r2SCAN+rVV10 gives ZnBeTe2 in Cm a distance to the next valence band of 0.02 eV.
r²SCAN gives Ag2BiScSe4 in P2/m a distance to the next valence band of 0.60 eV.
r²SCAN predicts that CdThAs2O8 in I-4m2 has a distance to the next valence band of 0.00 eV.
r2SCAN+rVV10 predicts that BiCsGeCl6 in P312 has a distance to the next valence band of 0.67 eV.